First-principles data

Compound  Space group  Method  Result
La₃RhBi  Cmcm  r2SCAN+rVV10  states at the Fermi level 0.88 per eV per atom
ThAuSi  P6̄m2  DFT-r2SCAN  mean Bader charge (Th) 1.92 e; mean Bader charge (Au) -1.68 e; mean Bader charge (Si) -0.24 e
Zr₂Mo₂C₃  C2/m  DFT-r2SCAN  electrons per atom (filled shells, Zr 4d) 2.9; electrons per atom (filled shells, Mo 4d) 5.0; band centre from the Fermi level (filled shells, Mo 4d) -3.35 eV; electrons per atom (filled shells, C 2p) 3.2; band centre from the Fermi level (filled shells, C 2p) -4.16 eV
Ca2Co12P7  P-6  r2SCAN + SOC  magnetic anisotropy constant -0.16 MJ/m³; magnetic anisotropy energy -0.041 meV per magnetic atom; spin magnetisation 0.35 T